First-principles data

Compound  System  Theory  d_H-P (new bond, final state) [Å]  d_Si-In (new bond, final state) [Å]
otherwise clean InP(110) surface  reaction SiH3* → SiH2* + H* (decomposition of an adsorbed fragment; the group's H moves to a surface P atom that is three or more bonds from its site, and its Si atom bonds to a surface In atom that is two bonds from its site) at two bonded surface atoms (In-SiH3 and P-H), slab model with a 1.47 nm² lateral cell  r²SCAN+rVV10  1.41  2.67